DFT results

PBEsol gives Ag substitution for Si at the (112)[1-10] symmetric tilt GB in C11b-type MoSi2 (1 solute atom per 0.82 nm²) (remark: not checked against measurements; a lower, rearranged form isn't counted) a ΔW_sep per solute atom (Rice-Wang), solute at the most stable site of either fracture surface, negative for embrittlement of -0.88 eV.
r²SCAN gives F (interstitial) at the Al3Sc/TiN coincidence interface ((111)∥(111), N-terminated TiN) (0.87 nm² of interface per solute atom, surface cell ratio 1:4, relative rotation 0°, residual TiN strain -3.4% / -3.4%) (remark: this method missed its lab check; an idealized interface, with no sites tried inside the TiN; the fracture surfaces are metastable; the conductor would break within itself first) a change in Griffith work of interfacial separation per solute atom (Rice-Wang, negative if embrittling), solute on the TiN fracture surface of -0.77 eV and a change in interfacial work of separation ΔW_sep per area, solute on the TiN side after fracture of -0.14 J/m².
PBEsol gives Ru substitution for Si at the (131) TB of C54 TiSi2 (boundary solute density of one atom per 0.73 nm², a, b and c assigned from shortest to longest axis) (remark: not checked against measurements) a Rice-Wang change in cleavage work per impurity atom (negative when embrittling), impurity left in place on cleavage of 0.62 eV.
r²SCAN predicts that S segregant at the Ti-terminated Ir(111)/TiN(111) coincidence interface (1.02 nm² of interface per solute atom, surface cell ratio 16:13, relative rotation 13.9°, residual TiN strain 0.8% / 0.8%) (remark: this method missed its lab check; an idealized interface, with no sites tried inside the TiN; the conductor would break within itself first) has a Rice-Wang change in work of separation per solute atom, solute on the Ir fracture surface (negative if embrittling) of -4.01 eV and a change in ideal work of separation per area, solute remaining on the Ir surface of -0.63 J/m².
RPBE predicts that Sb replacing Si at the coincidence heterointerface of the tetragonal polymorph of WSi2, (110) face, and the Ta-terminated (0001) face of WC-prototype TaN (0.71 nm² of interface per solute atom, surface cell ratio 4:9, relative rotation 0.2°, residual TaN strain 3.1% / 2.3%) (remark: the same calculation in r2SCAN missed its lab check; an idealized interface, with no sites tried inside the TaN; the conductor would break within itself first) has a change in Griffith work of interfacial separation per solute atom (Rice-Wang, negative if embrittling), solute on the TaN fracture surface of -3.27 eV.
RPBE predicts that Zn segregated at the Σ9 (221)[1-10] symmetric tilt grain boundary in fcc Cu (1 solute atom per 0.77 nm²) (remark: only its sign in r2SCAN was checked against measurements) has a ΔW_sep per solute atom (Rice-Wang), solute at the most stable site of either fracture surface, negative for embrittlement of -0.19 eV.
r²SCAN predicts that Ge at the Σ3 (111)[1-10] symmetric tilt grain boundary of bcc Mo (1 solute atom per 0.69 nm²) (remark: only its sign was checked against measurements) has a Rice-Wang change in cleavage work per impurity atom (negative when embrittling), impurity left in place on cleavage of -0.09 eV and a change in the Griffith work of interfacial separation due to the solute (solute left at the site where cleavage finds it) of -0.02 J/m².
PBEsol predicts that hcp Ru (10-13)[1-210] symmetric tilt grain boundary containing Zn (1 solute atom per 0.67 nm²) (remark: only its sign in r2SCAN was checked against measurements) has a ΔW_sep per solute atom (Rice-Wang), solute at the most stable site of either fracture surface, negative for embrittlement of -1.13 eV.
PBEsol predicts that Re at the coincidence interface of Mo(110) with N-terminated WC-type TaN(0001) (one solute atom per 1.05 nm², matched at 15:14 surface cells, rotated by 0.4°, TaN strained by 1.4% and -0.7%) (remark: the same calculation in r2SCAN missed its lab check; an idealized interface, with no sites tried inside the TaN; the fracture surfaces are metastable) has a Rice-Wang change in work of separation per solute atom, solute on the Mo fracture surface (negative if embrittling) of 0.20 eV.
r²SCAN predicts that interstitially dissolved O at the [1-10] symmetric tilt Σ3 (112) grain boundary in CsCl-type RuAl (1 solute atom per 0.87 nm²) (remark: not checked against measurements; the host has moments that may be an artifact) has a Rice-Wang change in cleavage work per impurity atom (negative when embrittling), impurity left in place on cleavage of -1.82 eV, a change in the Griffith work of interfacial separation due to the solute (solute left at the site where cleavage finds it) of -0.33 J/m² and a free-surface segregation energy of an interstitial solute in bulk RuAl, solute at its post-cleavage position without relocation (negative if favourable) of -2.43 eV.
r²SCAN predicts that Co-segregated Ru(0001)/TaN(0001) coincidence interface, with TaN in the WC prototype and Ta-terminated (1.01 nm² of interface per solute atom, surface cell ratio 16:13, relative rotation 13.9°, residual TaN strain 2.2% / 2.2%) (remark: this method missed its lab check; an idealized interface, with no sites tried inside the TaN; the host has moments that may be an artifact; the conductor would break within itself first) has a Rice-Wang change in work of separation per solute atom, solute on the Ru fracture surface (negative if embrittling) of 0.16 eV and a change in ideal work of separation per area, solute remaining on the Ru surface of 0.03 J/m².
r²SCAN gives Si substituting for Ni at the Σ5 (210)[001] symmetric tilt grain boundary in CsCl-type NiAl (one solute atom per 0.73 nm²) (remark: not checked against measurements; the host has moments that may be an artifact) a ΔW_sep per solute atom (Rice-Wang), solute at the most stable site of either fracture surface, negative for embrittlement of -1.07 eV, a Δ(2γ_int), solute at its most stable site on either fracture surface of -0.23 J/m² and a segregation energy at the free surface for the solute in its preferred site on either fracture surface, zero at a substitutional site in bulk NiAl (negative = segregates) of -2.44 eV.